Simulation summary

PBE0 gives Pb2HfTiO6 (space group P4/mmm, No. 123) a calculated band gap of 4.09 eV.